DFT results

DFT (r2SCAN) run on scandium hafnium palladium germanide (Sc2HfPd3Ge3) in Amm2, orthorhombic, neutral germanium on the scandium site, supercell of 36 atoms finished: electronic DOS in a window of about ±0.4 eV centered on the Fermi energy = 0.466 states/eV per atom
BEEF-vdW run on Au-Ag compound Au4Ag in C2/m, monoclinic, indium dopant on a gold site, 1-in-24 replacement finished: electronic DOS in a window of about ±0.4 eV centered on the Fermi energy = 0.277 states/eV per atom
AM05 run on WMoSiGe3 in Cm, monoclinic finished: electronic DOS in a window of about ±0.4 eV centered on the Fermi energy = 0.221 states/eV per atom
hybrid DFT (HSE06) run on Hf-Fe-Ga compound HfFe6Ga6 in Immm, orthorhombic, neutral hafnium on the gallium site (site 1 of 3), supercell of 26 atoms finished: electronic DOS in a window of about ±0.4 eV centered on the Fermi energy = 0.306 states/eV per atom, spin polarization near EF = 2.77 %, total spin magnetic moment of the cell = 30.07 Bohr magnetons, largest local magnetic moment (spin contribution) = 2.934 Bohr magnetons
r2SCAN-L run on gallium aluminum carbide (GaAl2C) in P6_3/mmc, hexagonal (remark: doubtful) finished: electronic DOS in a window of about ±0.4 eV centered on the Fermi energy = 0.225 states/eV per atom
DFT (PBEsol) run on Zr-Nb-Ru compound ZrNbRu2 in Fm-3m, cubic, neutral zirconium on the ruthenium site, supercell of 32 atoms finished: electronic DOS in a window of about ±0.4 eV centered on the Fermi energy = 0.784 states/eV per atom
hybrid DFT (HSE06) run on silver copper tin antimonide (Ag11CuSn3Sb) in Pmm2, orthorhombic finished: electronic DOS in a window of about ±0.4 eV centered on the Fermi energy = 0.228 states/eV per atom
DFT (r2SCAN) run on T′-phase La2CuO4, phosphorus dopant on a copper site, 1-in-5 replacement finished: electronic DOS in a window of about ±0.4 eV centered on the Fermi energy = 0.113 states/eV per atom
DFT (PBEsol) run on ScZr5Ru4 in P4/mmm finished: electronic DOS in a window of about ±0.4 eV centered on the Fermi energy = 0.771 states/eV per atom
DFT (PBEsol) run on Ti2Nb8Ge3Si3 in P1, triclinic, neutral germanium on the niobium site (site 2 of 4), supercell of 32 atoms finished: electronic DOS in a window of about ±0.4 eV centered on the Fermi energy = 0.638 states/eV per atom
DFT (r2SCAN) run on zirconium tantalum aluminum carbide (ZrTaAlC) in Imm2, orthorhombic finished: electronic DOS in a window of about ±0.4 eV centered on the Fermi energy = 0.316 states/eV per atom, alloy formation enthalpy from the P63/mmc parent compounds Ta2AlC and Zr2AlC = -7.112 meV atom⁻¹
DFT (PBEsol) run on Nb2TiVO8 in Imm2, N substituting for O (site 1 of 4), 1 in 24 finished: electronic DOS in a window of about ±0.4 eV centered on the Fermi energy = 0.443 states/eV per atom, spin polarization near EF = 54.30 %, total spin magnetic moment of the cell = 7.781 Bohr magnetons, largest local magnetic moment (spin contribution) = 1.536 Bohr magnetons
DFT (PBEsol) run on calcium zinc aluminum germanide (Ca3ZnAl3Ge2) in P-62m, hexagonal, neutral zinc on the germanium site, supercell of 27 atoms finished: electronic DOS in a window of about ±0.4 eV centered on the Fermi energy = 0.341 states/eV per atom
hybrid DFT (HSE06) run on La-Pd-Zn-Al compound La2Pd4ZnAl3 in C222, orthorhombic finished: electronic DOS in a window of about ±0.4 eV centered on the Fermi energy = 0.566 states/eV per atom
DFT (r2SCAN) run on Ti4N in Cmmm, C substituting for N, 1 in 6 finished: electronic DOS in a window of about ±0.4 eV centered on the Fermi energy = 0.791 states/eV per atom
DFT (PBEsol) run on Pd-Cu-Sn compound Pd6CuSn2 in P4_2/mnm, tetragonal, indium dopant on a palladium site (13-fold site), 1-in-24 replacement finished: electronic DOS in a window of about ±0.4 eV centered on the Fermi energy = 0.413 states/eV per atom
DFT (r2SCAN) run on Y-Pd-Ag compound Y2PdAg in P4/mmm, tetragonal, neutral palladium vacancy, supercell of 32 atoms finished: electronic DOS in a window of about ±0.4 eV centered on the Fermi energy = 0.695 states/eV per atom
HISS run on Mn-Fe-Co compound Mn2Fe2Co in I4/mmm, tetragonal, magnesium dopant on a manganese site, 1-in-10 replacement finished: electronic DOS in a window of about ±0.4 eV centered on the Fermi energy = 0.250 states/eV per atom, spin polarization near EF = -12.42 %, total spin magnetic moment of the cell = 71.13 Bohr magnetons, largest local magnetic moment (spin contribution) = 3.732 Bohr magnetons
hybrid DFT (HSE06) run on titanium oxide (Ti5O9) in P-1, triclinic, manganese dopant on a titanium site (site 1 of 6), 1-in-10 replacement finished: electronic DOS in a window of about ±0.4 eV centered on the Fermi energy = 0.122 states/eV per atom, spin polarization near EF = 57.49 %, total spin magnetic moment of the cell = 7 Bohr magnetons, largest local magnetic moment (spin contribution) = 4.152 Bohr magnetons
BEEF-vdW run on NbIr3 in Pm-3m finished: electronic DOS in a window of about ±0.4 eV centered on the Fermi energy = 0.449 states/eV per atom
optB88-vdW run on Sn5Te6 in C2/m finished: electronic DOS in a window of about ±0.4 eV centered on the Fermi energy = 0.532 states/eV per atom
r2SCAN+SOC run on Ir-Sn compound IrSn in P-3m1, trigonal, antimony dopant on an iridium site, 1-in-18 replacement finished: electronic DOS in a window of about ±0.4 eV centered on the Fermi energy = 0.454 states/eV per atom
DFT (r2SCAN) run on Sc6Sn2Ge in P31m, neutral Sn-on-Sc antisite (12-fold site), 27-atom cell finished: electronic DOS in a window of about ±0.4 eV centered on the Fermi energy = 0.976 states/eV per atom
MS2 run on Ti-Ir-Ag compound Ti4IrAg in P4/mmm, tetragonal finished: electronic DOS in a window of about ±0.4 eV centered on the Fermi energy = 0.530 states/eV per atom
DFT (r2SCAN) run on Y8CP3Se3 in R-3m, rhombohedral, lutetium dopant on an yttrium site (6-fold site), 1-in-16 replacement finished: electronic DOS in a window of about ±0.4 eV centered on the Fermi energy = 0.454 states/eV per atom
DFT (PBEsol) run on Ta-Nb-W-Mo compound TaNb2W4Mo in Pmmm, orthorhombic, titanium dopant on a niobium site, 1-in-8 replacement finished: electronic DOS in a window of about ±0.4 eV centered on the Fermi energy = 0.572 states/eV per atom
DFT (PBEsol) run on Ti-Fe-Pd compound TiFePd4 in Cmmm, orthorhombic, neutral palladium on the iron site, supercell of 36 atoms finished: electronic DOS in a window of about ±0.4 eV centered on the Fermi energy = 0.745 states/eV per atom, spin polarization near EF = -38.71 %, total spin magnetic moment of the cell = 12.92 Bohr magnetons, largest local magnetic moment (spin contribution) = 2.688 Bohr magnetons
HISS run on Ba-Mg-Ag compound Ba6Mg5Ag in Cmmm, orthorhombic finished: electronic DOS in a window of about ±0.4 eV centered on the Fermi energy = 0.806 states/eV per atom
DFT (PBEsol) run on niobium zinc silicide (Nb4ZnSi) in P4/mcc, tetragonal, neutral niobium vacancy, supercell of 24 atoms finished: electronic DOS in a window of about ±0.4 eV centered on the Fermi energy = 0.754 states/eV per atom
DFT (r2SCAN) run on TiMoSiC3 in P3m1, trigonal, neutral titanium vacancy (site 2 of 2), supercell of 48 atoms finished: electronic DOS in a window of about ±0.4 eV centered on the Fermi energy = 0.227 states/eV per atom
DFT (r2SCAN) run on NbW6Mo5 in Immm finished: electronic DOS in a window of about ±0.4 eV centered on the Fermi energy = 0.451 states/eV per atom
HISS run on hafnium nitride (Hf3N) in P6_322, hexagonal, neutral neon interstitial defect, supercell of 24 atoms (remark: doubtful: the average over energy may be far from the value at the Fermi level itself, and can even change the other way) finished: electronic DOS in a window of about ±0.4 eV centered on the Fermi energy = 0.262 states/eV per atom